Calculations on SnCdK₂Br₆ [R3] with PET-OMAD-S (machine-learned potential) yield a bulk modulus B0 of 24 GPa.

With EAM (force field), we obtain for Cu₂Co₃Ti₂ [R3m] a bulk modulus B0 of 122 GPa.

With PET-OMat-S (machine-learned potential), we obtain for InHf₂N [R-3m] a bulk modulus B0 of 138 GPa.

With MACE-MPA-0 (machine-learned potential), we obtain for LuYAsSb [R3m] a bulk modulus B0 of 69 GPa.

With PET-OMat-S (machine-learned potential), we obtain for Al₁₀WTa [P312] a bulk modulus B0 of 112 GPa.

With rev-vdW-DF2, we obtain for InSeF [C2/m] a bulk modulus B0 of 27 GPa.

Calculations on PuCs₂O₂F₄ [C2/m] with SevenNet-0 (machine-learned potential) yield a bulk modulus B0 of 21 GPa.

With PET-OMat-S (machine-learned potential), we obtain for PdTa₃ [Cmmm] (P = 8 GPa) a bulk modulus B0 of 224 GPa.